Computed values

According to r2SCAN+rVV10, the reaction Si(nBu)(OH)3 → C4H11O3Si* + H* (by O-H scission, with the H going to the surface's N; Si(nBu)(OH)3 = butyltrihydroxysilane) on bare TiN(100) surface (surface cell area 1.16 nm²) has a length of the new H-N bond in the product of 1.03 Å.
According to ωB97M-V//ωB97X-D3(BJ), gaseous CHI2⁺ (cation of: diiodomethyl radical) has a GS spin multiplicity of 1.
According to B2GP-PLYP-D3(BJ)//ωB97X-D3(BJ), the gas-phase dissociative ionization e⁻ + SiMe3(NC4H8) → SiMe2(NC4H8)⁺ + CH3 + 2 e⁻ (ligand: pyrrolidino) (remark: not checked against measurements) has a thermochemical onset at 0 K of 9.00 eV.
At the r2SCAN-D4//ωB97X-D3(BJ) level, the gas-phase dissociative electron attachment e⁻ + WOCl4(NHMe2) → WOCl4⁻ + HNMe2 (remark: not checked against measurements) shows a thermochemical onset at 0 K of -2.37 eV.
According to r2SCAN on r2SCAN+rVV10 geometries, an N atom (bonded to 2 C) of gaseous N,N'-diisopropyl-N'',N''-dimethylguanidine (Hguan) (free molecule) has a Bader atomic charge q(N) in the electronic ground state of -1.30 e and a N Bader charge (core-hole state, incl. hole charge) of -1.18 e.
According to transition-state theory on r2SCAN-D4//PBE0-D3(BJ), the gas-phase reaction Rh(allyl)(C2H4)2 + H2 → RhH(C2H4)2 + propene (remark: not checked against measurements; the saddle lies below the separated products; oxidative addition wasn't searched) has a lg(k′/s⁻¹) at 200 °C and 100 Pa coreactant partial pressure, pseudo-first-order of -0.6, a lg(k′/s⁻¹) at 300 °C and 100 Pa coreactant partial pressure, pseudo-first-order of 0.1 and a lg(k′/s⁻¹) at 400 °C and 100 Pa coreactant partial pressure, pseudo-first-order of 0.6.
At the r2SCAN+rVV10 level, acetylacetone (enol) adsorbed on α-cristobalite SiO2(101) with 4.9 single silanols per nm² (not dissociated, surface concentration 0.61E14 cm-2) (remark: this method missed its lab check) shows an adsorption energy (negative if bound) of -1.01 eV.
At the LDA level, orthorhombic Pca2₁ Hf0.5Zr0.5O2 ((101) film, +1% biaxial strain, Hf16Zr16O64 SQS cell, single domain, axis 1 = long axis, axis 3 ∥ P (fluorite reference)) (remark: not checked against measurements) shows a piezoelectric tensor element e33 of -1.53 C/m2, a piezoelectric tensor element e31 of -1.39 C/m2, a piezoelectric tensor element e32 of -1.44 C/m2, a piezoelectric tensor element e15 of -0.18 C/m2 and a piezoelectric tensor element e24 of 0.78 C/m2.
At the PBE0-D3(BJ) level, gaseous AlH2(EtCp) shows a shortest bond length from the central Al to a ligand C atom of 2.229 Å, a r_max(Al–C) between the central atom and its ligands of 2.311 Å, a shortest bond length from the central Al to a ligand H atom of 1.589 Å, a r_max(Al–H) between the central atom and its ligands of 1.601 Å, an IAO atomic charge at the Al center of 0.84 e and a partial atomic charge of the central Al by Bader partitioning of 2.27 e.
At the RPBE on rescaled r2SCAN geometries level, one additional H atom incorporated in an amorphous Pd80Si20 matrix (in one cell, at the most stable site, with nearby atoms Pd 1.75, Pd 1.90, Pd 2.04, Pd 2.19, Pd 2.23 Å away, without zero-point energy) (remark: the same calculation in r2SCAN missed its lab check on diffusion barriers; a learned potential made the glass) shows a solution energy per atom at the most stable site relative to H2 gas of 0.05 eV.
At the r2SCAN+rVV10 level, an I atom (bonded to Si, and to Mo of the surface) of intact adsorbed SiH2I2 on Mo(110), with half a layer of O in threefold hollows (2×1) (coverage 0.89 per nm²) (remark: at best metastable, as a reacted form is lower) shows a bond distance R(I–Si) of 2.48 Å, a d(I–Mo_surf) of 3.11 Å and a perpendicular height above the outermost heavy atom of the adsorbate-free substrate of 1.9 Å.
According to r2SCAN+rVV10//rev-vdW-DF2, scission of surface-bound Ru(C2H5)(CO) into surface-bound Ru(CO) and C2H5 on Ru(10-15) (remark: this method puts whole depositions too far uphill) has a reaction energy E_rxn, non-interacting separate adsorbates of -0.12 eV.